{"formula": "the gas-phase dissociative electron attachment e⁻ + IrCl(CO)2 → Ir(CO)2⁻ + Cl", "xc": "r2SCAN-D4//ωB97X-D3(BJ)", "remark": "not checked against measurements", "thermochemical onset at 0 K [eV]": 1.93}
{"formula": "gas-phase dissociative electron attachment e⁻ + SiMe3(OPh) → SiMe3⁻ + OPh", "xc": "B2GP-PLYP-D3(BJ)//ωB97X-D3(BJ)", "remark": "not checked against measurements; spin-contaminated", "thermochemical onset at 0 K [eV]": 3.74}
{"formula": "dissociative electron attachment to gas-phase SnH(NH2)3 forming NH2⁻ and SnH(NH2)2", "xc": "CCSD(T)//ωB97X-D3(BJ)", "remark": "not checked against measurements", "thermochemical onset at 0 K [eV]": 2.50}
{"formula": "gas-phase dissociative ionization e⁻ + Hf(NHMe)4 → Hf(NHMe)3⁺ + NHMe + 2 e⁻", "xc": "B2GP-PLYP-D3(BJ)//ωB97X-D3(BJ)", "remark": "not checked against measurements", "thermochemical onset at 0 K [eV]": 9.71}
{"formula": "gas-phase ion-pair formation e⁻ + SiCl(NHMe) → Si(NHMe)⁺ + Cl⁻ + e⁻", "xc": "r2SCAN-D4//ωB97X-D3(BJ)", "remark": "not checked against measurements", "thermochemical onset at 0 K [eV]": 7.72}
{"formula": "the gas-phase ion-pair formation e⁻ + ScH2 → ScH⁺ + H⁻ + e⁻", "xc": "PBE0-D3(BJ)//ωB97X-D3(BJ)", "remark": "not checked against measurements", "thermochemical onset at 0 K [eV]": 8.37}
{"formula": "dissociative electron attachment to gas-phase C2HF forming CH⁻ and CF", "case": "parent molecule: fluoroacetylene", "xc": "B2GP-PLYP-D3(BJ)//ωB97X-D3(BJ)", "remark": "not checked against measurements", "thermochemical onset at 0 K [eV]": 6.33}
{"formula": "gas-phase dissociative ionization e⁻ + nBuSH → CH3CH2CH2CH2S⁺ (rearranged) + H + 2 e⁻", "case": "parent molecule: 1-butanethiol", "xc": "PBE0-D3(BJ)//ωB97X-D3(BJ)", "remark": "not checked against measurements", "thermochemical onset at 0 K [eV]": 9.62}
{"formula": "gas-phase dissociative ionization e⁻ + CoCl(tmeda) → CoCl + tmeda⁺ + 2 e⁻", "case": "tmeda: tetramethylethylenediamine", "xc": "r2SCAN-D4//ωB97X-D3(BJ)", "remark": "not checked against measurements; the double hybrid and the other functionals disagree", "thermochemical onset at 0 K [eV]": 8.94}
{"formula": "the gas-phase dissociative ionization e⁻ + Zn(NCO) → Zn⁺ + NCO + 2 e⁻", "xc": "r2SCAN-D4//ωB97X-D3(BJ)", "remark": "not checked against measurements", "thermochemical onset at 0 K [eV]": 11.47}
{"formula": "the gas-phase dissociative ionization e⁻ + AlMe2(CF3) → AlMe2⁺ + CF3 + 2 e⁻", "xc": "CCSD(T)//ωB97X-D3(BJ)", "remark": "not checked against measurements", "thermochemical onset at 0 K [eV]": 9.77}
{"formula": "gas-phase dissociative ionization e⁻ + SiMe2(NH2)2 → SiMe(NH2)2⁺ + CH3 + 2 e⁻", "xc": "B2GP-PLYP-D3(BJ)//ωB97X-D3(BJ)", "remark": "not checked against measurements", "thermochemical onset at 0 K [eV]": 9.24}
{"formula": "the gas-phase dissociative electron attachment e⁻ + In(AsH3) → In⁻ + AsH3", "xc": "PBE0-D3(BJ)//ωB97X-D3(BJ)", "remark": "not checked against measurements; an atom's spin-orbit lowering may be too small", "thermochemical onset at 0 K [eV]": -0.27}
{"formula": "gas-phase dissociative ionization e⁻ + AuMe(CNMe) → AuMe⁺ + CNMe + 2 e⁻", "case": "CNMe: methyl isocyanide", "xc": "B2GP-PLYP-D3(BJ)//ωB97X-D3(BJ)", "remark": "not checked against measurements", "thermochemical onset at 0 K [eV]": 11.36}
{"formula": "gas-phase dissociative ionization e⁻ + InMe(OiPr) → In(OiPr)⁺ + CH3 + 2 e⁻", "xc": "CCSD(T)//ωB97X-D3(BJ)", "remark": "not checked against measurements", "thermochemical onset at 0 K [eV]": 8.92}
{"formula": "gas-phase dissociative ionization e⁻ + SnH2(iPr) → SnH(iPr) + H⁺ + 2 e⁻", "xc": "B2GP-PLYP-D3(BJ)//ωB97X-D3(BJ)", "remark": "not checked against measurements", "thermochemical onset at 0 K [eV]": 15.50}
{"formula": "gas-phase electron-impact dissociative ionization Pt(CO)2(OH2) + e⁻ → H2O⁺ + Pt(CO)2 + 2e⁻", "xc": "ωB97M-V//ωB97X-D3(BJ)", "remark": "not checked against measurements", "thermochemical onset at 0 K [eV]": 12.57}
{"formula": "gas-phase dissociative ionization e⁻ + In(allyl)Me2 → InMe2⁺ + allyl + 2 e⁻", "xc": "B2GP-PLYP-D3(BJ)//ωB97X-D3(BJ)", "remark": "not checked against measurements", "thermochemical onset at 0 K [eV]": 7.88}
{"formula": "gas-phase ion-pair formation e⁻ + SiH(NHtBu) → Si(NHtBu)⁺ + H⁻ + e⁻", "xc": "CCSD(T)//ωB97X-D3(BJ)", "remark": "not checked against measurements", "thermochemical onset at 0 K [eV]": 8.78}
{"formula": "the gas-phase dissociative ionization e⁻ + BCl2(NEt2) → BCl(NEt2)⁺ + Cl + 2 e⁻", "xc": "ωB97M-V//ωB97X-D3(BJ)", "remark": "not checked against measurements", "thermochemical onset at 0 K [eV]": 11.25}
{"formula": "the gas-phase ion-pair formation e⁻ + BCl2(NH3) → BCl2⁻ + NH3⁺ + e⁻", "xc": "PBE0-D3(BJ)//ωB97X-D3(BJ)", "remark": "not checked against measurements", "thermochemical onset at 0 K [eV]": 10.02}
{"formula": "gas-phase dissociative electron attachment e⁻ + TiEtCl3 → TiEtCl2⁻ (rearranged) + Cl", "xc": "CCSD(T)//ωB97X-D3(BJ)", "remark": "not checked against measurements; some of this molecule's thresholds have a large triples correction", "thermochemical onset at 0 K [eV]": 3.02}
{"formula": "gas-phase ion-pair formation e⁻ + c-C4H7F → C4H6F⁺ (SMILES F[C]1CCC1) + H⁻ + e⁻", "case": "parent molecule: fluorocyclobutane", "xc": "PBE0-D3(BJ)//ωB97X-D3(BJ)", "remark": "not checked against measurements", "thermochemical onset at 0 K [eV]": 10.55}
{"formula": "gas-phase dissociative ionization e⁻ + SnH(NMe2) → Sn(NMe2) + H⁺ + 2 e⁻", "xc": "B2GP-PLYP-D3(BJ)//ωB97X-D3(BJ)", "remark": "not checked against measurements", "thermochemical onset at 0 K [eV]": 16.20}
{"formula": "the gas-phase dissociative electron attachment e⁻ + ScCl2Br → ScCl2 + Br⁻", "xc": "B2GP-PLYP-D3(BJ)//ωB97X-D3(BJ)", "remark": "not checked against measurements", "thermochemical onset at 0 K [eV]": 1.43}
{"formula": "dissociative ionization of gaseous ReCl by electron impact to form Re⁺ + Cl + 2 e⁻", "xc": "CCSD(T)//ωB97X-D3(BJ)", "remark": "not checked against measurements; includes a large, rough spin-orbit shift; a ground state's spin is unsure", "thermochemical onset at 0 K [eV]": 10.89}
{"formula": "the gas-phase dissociative electron attachment e⁻ + GeMe2Cl2 → GeMe2Cl + Cl⁻", "xc": "r2SCAN-D4//ωB97X-D3(BJ)", "remark": "not checked against measurements", "thermochemical onset at 0 K [eV]": 0.65}
{"formula": "gas-phase dissociative ionization e⁻ + GaMe2(NHMe) → GaMe(NHMe)⁺ + CH3 + 2 e⁻", "xc": "CCSD(T)//ωB97X-D3(BJ)", "remark": "not checked against measurements", "thermochemical onset at 0 K [eV]": 9.51}
{"formula": "the gas-phase ion-pair formation e⁻ + Nb(O)Me2 → NbMe2⁺ + O⁻ + e⁻", "xc": "ωB97M-V//ωB97X-D3(BJ)", "remark": "not checked against measurements; unsure, as CCSD(T) disagrees", "thermochemical onset at 0 K [eV]": 12.83}
{"formula": "dissociative ionization of gaseous AgCl by electron impact to form Ag⁺ + Cl + 2 e⁻", "xc": "B2GP-PLYP-D3(BJ)//ωB97X-D3(BJ)", "remark": "not checked against measurements", "thermochemical onset at 0 K [eV]": 10.64}
{"formula": "the gas-phase dissociative electron attachment e⁻ + Ir(SiH3) → Ir + SiH3⁻", "xc": "CCSD(T)//ωB97X-D3(BJ)", "remark": "not checked against measurements", "thermochemical onset at 0 K [eV]": 1.71}
{"formula": "polar dissociation of an isolated CuHCl molecule to CuH⁺ and Cl⁻ by electron impact", "xc": "CCSD(T)//ωB97X-D3(BJ)", "remark": "not checked against measurements", "thermochemical onset at 0 K [eV]": 8.34}